{"compound": "L11 PdPt", "method": "RPA@r²SCAN", "formation energy per atom [eV atom⁻¹]": -0.1}
{"compound": "V₂RhC", "space_group": "R3̄m, No. 166", "method": "PET-OMat-S (machine-learned potential)", "formation energy per atom [eV atom⁻¹]": -0.5}
{"compound": "YLuHgO2", "space_group": "I4mm", "method": "optPBE-vdW", "formation energy per atom [eV atom⁻¹]": -2.7}
{"compound": "SnGe6Pb", "space_group": "R3m", "method": "GAM", "formation energy per atom [eV atom⁻¹]": 0.2}
{"compound": "EuMn₂Sb₂", "space_group": "P3m1, No. 156", "method": "PBEsol", "formation energy per atom [eV atom⁻¹]": -0.3}
{"compound": "Rb₃HCl₂", "space_group": "P3̄m1, No. 164", "method": "LDA", "remark": "doubtful: it includes the strain energy of another functional's geometry", "formation energy per atom [eV atom⁻¹]": -1.5}
{"compound": "K3BiF6", "space_group": "R3", "method": "LDA", "formation energy per atom [eV atom⁻¹]": -2.8}
{"compound": "Na₂LaBiTe₄", "space_group": "P2/m, No. 10", "method": "PBEsol", "formation energy per atom [eV atom⁻¹]": -0.9}